With HSE06, we obtain for Ta on Mo's site in free-standing monolayer 2H-MoS2 (remark: such sites, shapes and spins missed their lab check) a shortest Ta–S interatomic distance at charge +1 of 2.43 angstrom, a Bader partial charge on the Ta atom, cell charge +1 of 1.92 e, a net spin magnetic moment (q = 0) of 1 Bohr magnetons, a shortest Ta–S interatomic distance at charge 0 of 2.41 angstrom, a Bader partial charge on the Ta atom, cell charge 0 of 1.90 e and a net spin magnetic moment (q = -1) of 0.0 Bohr magnetons.

With DD-RSH-CAM, we obtain for a tantalum substitutional on hafnium (Ta_Hf) in 1T-hafnium disulfide a distance between Ta and its nearest neighbor S in the +1 charge state of 2.45 angstrom, an off-center displacement of Ta (charge state +1) of 0.01 angstrom, a distance between Ta and its nearest neighbor S in the 0 charge state of 2.46 angstrom, an off-center displacement of Ta (charge state 0) of 0.00 angstrom, a distance between Ta and its nearest neighbor S in the -1 charge state of 2.50 angstrom and an off-center displacement of Ta (charge state -1) of 0.00 angstrom.

Calculations on Ta on Mo's site in free-standing monolayer MoSSe (Janus 2H) with HSE06 (remark: such sites, shapes and spins missed their lab check) yield a shortest Ta–S interatomic distance at charge +1 of 2.42 angstrom, a Bader partial charge on the Ta atom, cell charge +1 of 1.82 e, a net spin magnetic moment (q = 0) of 1 Bohr magnetons, a shortest Ta–S interatomic distance at charge 0 of 2.40 angstrom, a Bader partial charge on the Ta atom, cell charge 0 of 1.80 e and a net spin magnetic moment (q = -1) of 0.0 Bohr magnetons.